With PBEsol, we obtain for orthorhombic Ba6Cu2AuBi3 (No. 71) a bulk modulus of 32 GPa.